Crystal & Space group & Case & Method & Remark & Surface energy per unit area [J/m²] & experiment \\
\hline
Cs2PuO2Cl4 (cesium plutonyl chloride) & C2/m, No. 12 & (001) slab, 5.9 Å thick film & PBEsol+SOC & doubtful: differences from other cells or methods may come from unequal k-meshes, smearings or other settings & 0.06 & - \\
Nb-Ir compound NbIr & P4/mmm, No. 123 & (101) slab, 4.6 Å thick film & SevenNet-l3i5 (machine-learned potential) & doubtful: the cells may differ in a second way, such as a distortion that only some of them made, so their differences needn't come from the stated change & 1.72 & - \\
V-Pd compound VPd7 & I4/mmm, No. 139 & (100) slab, 5.8 Å thick film & r2SCAN meta-GGA & - & 1.81 & - \\
La6RuTe5 (lanthanum ruthenium telluride) & C2/m, No. 12 & (010) slab, 13.4 Å thick film & PET-OMat-S (machine-learned potential) & - & 0.47 & - \\
Zr-Pd-Ag compound ZrPd5Ag2 & I4/mmm, No. 139 & (100) slab, 6.0 Å thick film & GGA-PBEsol & - & 1.80 & - \\
La3AuAl3Si2 (lanthanum gold aluminum silicide) & P-62m, No. 189 & (10-10) slab, 18.7 Å thick film & GGA-PBEsol & - & 1.07 & - \\
α-lithium azide & - & (010) slab, 6.6 Å thick film & optB86b-vdW & doubtful: it includes the strain energy of another functional's geometry & 0.34 & - \\
M'-type ytterbium tantalate & - & (010) slab, 16.0 Å thick film & HSE06 hybrid DFT & doubtful: it includes the strain energy of another functional's geometry & 0.68 & - \\
NaIBr2 & P63/mmc, No. 194 & (11-20) slab, 9.2 Å thick film & GGA-PBEsol & - & 0.09 & - \\
LaHS2 & P21/m, No. 11 & (100) slab, 15.6 Å thick film & optB88-vdW & - & 0.72 & - \\
Mg3Pd2In & P4/mmm & (110) surface, 4.4 Å film & MACE-MPA-0 (machine-learned potential) & - & 0.84 & - \\
Zr-Au-Ga compound ZrAuGa & Pnma, No. 62 & (110) slab, 3.4 Å thick film & HSEsol+SOC & doubtful: it includes the strain energy of another functional's geometry & 1.86 & - \\
SrScAs (strontium scandium arsenide) & P4/nmm, No. 129 & (100) slab, 14.9 Å thick film & r2SCAN meta-GGA & - & 0.84 & - \\
W6Fe7 mu phase & - & (10-11) slab, 8.0 Å thick film & r2SCAN meta-GGA & doubtful & 3.19 & - \\
MgCd2S2Te & P3m1, No. 156 & (11-20) slab, 10.6 Å thick film & GGA-PBEsol & - & 0.32 & - \\
ZrTa5C6 & Cmmm & (010) surface, 6.7 Å film & GGA-PBEsol & - & 1.87 & - \\
Ta3VN4 (tantalum vanadium nitride) & P-6m2, No. 187 & (11-20) slab, 5.8 Å thick film & SevenNet-0+D3(BJ) (machine-learned potential) & - & 2.69 & - \\
Sc5CN4 & I4/m, No. 87 & (001) slab, 6.7 Å thick film & TM & doubtful: it includes the strain energy of another functional's geometry & 1.52 & - \\
La6BiSe5 (lanthanum bismuth selenide) & C2/m, No. 12 & (010) slab, 13.0 Å thick film & GGA-PBEsol & - & 0.96 & - \\
ZrAlMoN3 (zirconium aluminum molybdenum nitride) & I4mm, No. 107 & (110) slab, 8.6 Å thick film & r2SCAN meta-GGA & - & 1.13 & - \\
Cr-Pt-Ni compound CrPtNi3 & C2/m, No. 12 & (010) slab, 7.2 Å thick film & BEEF-vdW & doubtful: it includes the strain energy of another functional's geometry & 2.41 & - \\
InAl2NP2 & I-4m2, No. 119 & (100) slab, 5.6 Å thick film & HSE06 hybrid DFT & - & 0.91 & - \\
InP & P42/mnm & (001) surface, 14.6 Å film & r2SCAN+D3(BJ) & - & 0.82 & InP (F-43m): surface energy = 0.86 J/m² ((110) face, fracture surface energy) \\
Cr-Mn-Al compound CrMnAl2 & P4mm, No. 99 & (110) slab, 10.2 Å thick film & optB86b-vdW & doubtful: it includes the strain energy of another functional's geometry & 2.08 & - \\
TaCoNiSi3 (tantalum cobalt nickel silicide) & R3m, No. 160 & (11-20) slab, 7.7 Å thick film & SOGGA & doubtful: it includes the strain energy of another functional's geometry & 2.31 & - \\
CuHgInTe3 (copper mercury indium telluride) & Cm, No. 8 & (010) slab, 11.1 Å thick film & r2SCAN+D3(BJ)-ATM+SOC & doubtful: it includes the strain energy of another functional's geometry & 0.37 & - \\
SrGaTaO5 (strontium gallium tantalum oxide) & C2/c, No. 15 & (110) slab, 10.4 Å thick film & MACE-MPA-0+D3(BJ) (machine-learned potential) & - & 1.10 & - \\
Co2AgAl & P-6m2 & (11-20) surface, 6.7 Å film & HISS & doubtful: it includes the strain energy of another functional's geometry & 1.29 & - \\
Co-Pt-Cu compound Co3Pt4Cu & P4/mmm, No. 123 & (110) slab, 5.7 Å thick film & GGA-PBEsol & - & 2.52 & - \\
SrPbSe2 (strontium lead selenide) & P4/mmm, No. 123 & (110) slab, 18.4 Å thick film & r2SCAN meta-GGA & doubtful & 0.21 & - \\
GaTaO4 (gallium tantalate) & Pbcn, No. 60 & (010) slab, 17.4 Å thick film & r2SCAN+D3(BJ) & - & 1.54 & - \\
ScCuSe2 & P3m1 & (11-20) surface, 7.8 Å film & GGA-PBEsol & - & 0.58 & - \\